Calculated properties

fcc Pd (100)/cubic SrTiO₃ (100) stack
functional: r²SCAN+rVV10 with HSE06 band edges
remark: this method failed a lab check: a barrier's change between two metals on one substrate
electron barrier: 0.683 eV
hole barrier: 2.65 eV

cubic TiN (100)/rock-salt LiF (100), coincidence cell 2
functional: r²SCAN+rVV10
remark: this method failed a lab check: work of separation
work of separation: 0.445 J/m²

a-SiO₂/a-HfO₂ heterostructure with a ternary oxide interlayer of 50 cation% B and 50 cation% Mo
functional: r2SCAN meta-GGA
remark: a learned potential made the glass
threshold shift: -0.224 V
added thickness: 3.35 Å
energy per cation from its crystalline oxide: -0.076 eV

fcc Ag (100)/4H-CdBr₂ (0001) [4H polytype]
functional: r²SCAN+rVV10
remark: this method failed a lab check: work of separation
work of separation: 0.363 J/m²

B4 Hf3 In1 [No. 187], (0001) surface
functional: r2SCAN meta-GGA
surface energy: 1.7 J/m²

fcc Pt (111)/cubic GaSb (111)B, coincidence cell 4
functional: r²SCAN+rVV10
remark: this method failed a lab check: work of separation
work of separation: 3.21 J/m²

hexagonal LaZn₅ (101̄0)/cubic CdF₂ (111)
functional: r²SCAN+rVV10
shortest distance across: 2.13 Å
interface dipole: -1.59 eV

P63/mmc NiSb(10-10) on Fm-3m MgS(100)
functional: r²SCAN+rVV10
shortest distance across: 3.18 Å
interface dipole: 0.386 eV

Si₀.₀₆₂₅Ge₀.₈₄₃₇₅Sn₀.₀₉₃₇₅/Si, (001) orientation, at the in-plane lattice constant of Si₀.₇₈₁₂₅Ge₀.₂₁₈₇₅
functional: HSE06 + SOC
electron barrier from the first layer into the second: -0.437 eV
hole barrier from the first layer into the second: 1.13 eV
calculated second layer's gap: 0.979 eV

tetragonal TiSb₂ (101)/monoclinic ZrO₂ (110), coincidence cell 2
functional: r²SCAN+rVV10
shortest distance across: 1.96 Å
interface dipole: 1.63 eV

orthorhombic BaPd (111)/L12 NbRh₃ (100)
functional: r²SCAN+rVV10
work of separation: 2.31 J/m²
shortest distance across: 2.58 Å
contact potential: -1.91 eV

hexagonal WC (101̄0)/rhombohedral Bi (011̄2)
functional: r²SCAN+rVV10
work of separation: 1.60 J/m²
shortest distance across: 2.29 Å
contact potential: 1.28 eV

GaAlTeO6 [P42nm]
functional: HSE06 hybrid DFT
calculated band gap: 3.7 eV

rhombohedral Bi₂Se₃ (0001)/trigonal MgI₂ (0001) heterojunction
functional: r²SCAN+rVV10 with HSE06 band edges
valence offset (film less substrate): 0.938 eV
conduction offset (film less substrate): -2.98 eV

body-centered tetragonal In (001)/tetragonal ZnGa₂S₄ (100) stack
functional: r²SCAN+rVV10 with HSE06 band edges
remark: this method failed a lab check: a barrier's change between two metals on one substrate
electron barrier: 1.37 eV
hole barrier: 2.20 eV

cubic NaCl (100)/chalcopyrite CaGeN₂ (001)
functional: r²SCAN+rVV10
work of separation: 0.647 J/m²
shortest distance across: 2.35 Å
interface dipole: -0.450 eV